First-principles data

| compound | space group | functional | net magnetic moment μ [μB/atom] |
|---|---|---|---|
| Ni8CAs | No. 123 | DFT-PBEsol | 0.17 |
| Co2NiCu | No. 139 | SCAN | 1.07 |